First-principles data

ZrPtS₃Te (P3m1, #156), -0.5% biaxial strain in the (0001) plane by rVV10 → strain-induced change in total energy 0.537 meV/atom, mean in-plane stress σ∥ (positive = tensile) -0.696 GPa
CsCdAs (P4/nmm, #129) by LAK → E_form -0.53 eV/atom
LaHf2Ni (P4/mmm) by BEEF-vdW (remark: doubtful) → ⟨vF⟩ 2.547 10⁵ m/s
K₄H₃F (I4/mmm, #139), at 1.5 GPa by HISS → computed Eg^dir 5.350 eV
CaNiGe (P4/nmm, #129) by WC (remark: without LO-TO splitting) → highest optical phonon frequency at Γ 245 cm-1
CoAuNi (I4mm, #107) by PET-OMat-S (machine-learned potential) → volume per atom 13.3 A^3/atom
ZnZrO3 (R3c) by MACE-MPA-0 (machine-learned potential) → bulk modulus B0 147 GPa
Co₂Al₃ (I4/mmm, #139) by rev-vdW-DF2 → volume per atom 12.3 A^3/atom
Mg₃CdO₄ (R3̄m, #166) by DFT-PBEsol → lowest zone-center optical phonon frequency (negative if imaginary) 107.0 cm-1, ⟨ε∞⟩ 3.912, long-wavelength index of refraction (isotropic average) 1.978, ne − no 0.012
Na₂InAlS₄ (I4̄, #82) by DFT (LDA) → hole effective mass (harmonic mean over directions) 0.682 m₀
BaMg₂Ag₂ (I4/mmm, #139) by MN15-L → N(E) within ~0.2 eV of EF 0.584 states/eV per atom
SrMoO₄ (R3̄m, #166), on the lattice of SrUO4 by DFT-r2SCAN → lowest zone-center optical phonon frequency (negative if imaginary) -402.2 cm-1
In₄SeS₅ (Cm, #8) by r2SCAN+D3(BJ) → E_form -0.79 eV/atom
MgLaPt₂Al₂ (P3̄m1, #164) by DFT-r2SCAN → E_form -1.04 eV/atom
Ta₂AlC MAX phase (P6₃/mmc, #194) by DFT-r2SCAN → ρ(300 K) 13.5 μΩ cm; vs experimental value: resistivity = 23 μΩ cm (273 K)
La₂ZnGa (P4/mmm, #123) by DFT-r2SCAN → ρλ perpendicular to the c-axis 23.87 10⁻¹⁶ Ω m², ρ0λ along c 16.09 10⁻¹⁶ Ω m²
wurtzite CdSe (P6₃mc, #186), +1% biaxial strain in the (10-10) plane by DFT-r2SCAN → strain-induced change in total energy 1.245 meV/atom, mean in-plane stress σ∥ (positive = tensile) 0.690 GPa
CoAlSi (P2₁/m, #11) by DFT-PBEsol → lowest zone-center optical phonon frequency (negative if imaginary) 181.7 cm-1, electron-phonon coupling constant λ 0.827, mean free path of electrons at room temperature 4.992 nm
LaPtGe (P63/mmc) by HSE03+SOC → N(E) within ~0.2 eV of EF 0.820 states/eV per atom
YScInN₃ (Imm2, #44) by PET-OMat-S (machine-learned potential) (remark: without LO-TO splitting) → highest optical phonon frequency at Γ 519 cm-1
Zr4AuGe (I422) by PET-OMAD-S (machine-learned potential) → elastic tensor component C44 53.64 GPa, Poisson's ratio (Hill) 0.344, longitudinal wave velocity of the polycrystalline aggregate 4.299 km s⁻¹, S-wave velocity of the polycrystalline material 2.098 km s⁻¹, θD^el 258.4 K
MgHf₃C (Pm3̄m, #221) by DFT-r2SCAN → volume per atom 18.5 A^3/atom
LiIrTe2 (P-3m1) by PET-OMAD-S (machine-learned potential) → lowest zone-center optical phonon frequency (negative if imaginary) 146.0 cm-1
Hf₂TiRh₃ (P4/mmm, #123) by DFT-r2SCAN (remark: doubtful: two programs disagree under PBEsol) → ħω_p (directional average) 4.685 eV, c-axis unscreened plasma energy 3.071 eV, direction-averaged resistivity scaling figure of merit (ρ0λ) 9.869 10⁻¹⁶ Ω m², ρ0λ along c 21.72 10⁻¹⁶ Ω m²